When W(Hf) substitutional point defect at the 180° domain wall with (100) wall plane in FE orthorhombic Pca2_1 HfO2 (tetragonal pattern reversed, polar layers in register, charge +2, defect at (0, 0, 0) in the non-polar parent cell, one defect per 51 Å² of wall, wall moving with O crossing the cation plane) is calculated with r²SCAN+rVV10 (remark: not checked against measurements; uncorrected for its images' field, which can attract the wall), the energy barrier for the domain wall to step through the defect in the easier direction is 0.185 eV, the harder-direction activation barrier for a domain-wall step across the defect is 0.285 eV, the overall barrier to wall passage through the defect, lower-barrier direction is 0.254 eV and the maximum cumulative energy rise as the domain wall passes the defect, harder direction is 0.285 eV. When F_O at the 180° (21-30) domain wall in wurtzite ZnO (IDB* domain wall, kink-to-kink distance 2½ cells, step carried by the kinks already present, charge state q = +1, planar defect density of 1 per 89 Å² of wall) is calculated with LDA on r²SCAN+rVV10 geometries (remark: not checked against measurements; uncorrected for its images' field, which can attract the wall), the energy barrier for the domain wall to step through the defect in the easier direction is 0.337 eV, the harder-direction activation barrier for a domain-wall step across the defect is 0.339 eV, the overall barrier to wall passage through the defect, lower-barrier direction is 0.682 eV and the maximum cumulative energy rise as the domain wall passes the defect, harder direction is 0.727 eV. When Yb_Ga at the 180° (21-30) domain wall in wurtzite GaN (IDB* domain wall, kink-to-kink distance 2½ cells, step carried by the kinks already present, charge state q = 0, planar defect density of 1 per 87 Å² of wall) is calculated with r²SCAN on r²SCAN+rVV10 geometries (remark: not checked against measurements), the energy barrier for the domain wall to step through the defect in the easier direction is 0.874 eV, the harder-direction activation barrier for a domain-wall step across the defect is 0.886 eV, the overall barrier to wall passage through the defect, lower-barrier direction is 1.242 eV, the maximum cumulative energy rise as the domain wall passes the defect, harder direction is 1.312 eV and the total barrier to moving the same area of domain wall with no defect present is 1.135 eV. We ran PBEsol on r²SCAN+rVV10 geometries on Cd_Al at the 180° (11-20) domain wall in wurtzite AlN (armchair inversion domain boundary, defect charge state -1, one defect per 107 Å² of wall area, wall kept planar as it moves) (remark: not checked against measurements; uncorrected for its images' field, which can attract the wall) and found that its energy barrier for the domain wall to step through the defect in the easier direction is 1.816 eV, its harder-direction activation barrier for a domain-wall step across the defect is 1.816 eV, its overall barrier to wall passage through the defect, lower-barrier direction is 2.093 eV and its maximum cumulative energy rise as the domain wall passes the defect, harder direction is 2.094 eV. We ran HSE06 on r²SCAN+rVV10 geometries on a vacancy of O at the 180° domain wall on (010) in polar orthorhombic (Pca21) HfO2 (with the tetragonal pattern reversed and the polar layers in register, which is locally Pbca, at +1% biaxial strain across the polar axis, charge +2, defect at (0.25, 0.75, 0.25) of the non-polar parent's cell, 3-fold O site, one defect per 53 Å² of wall, wall moving with oxygen crossing the cation plane) (remark: not checked against measurements; uncorrected for its images' field, which can attract the wall) and found that its energy barrier for the domain wall to step through the defect in the easier direction is 1.075 eV, its harder-direction activation barrier for a domain-wall step across the defect is 1.133 eV, its overall barrier to wall passage through the defect, lower-barrier direction is 1.301 eV and its maximum cumulative energy rise as the domain wall passes the defect, harder direction is 1.301 eV.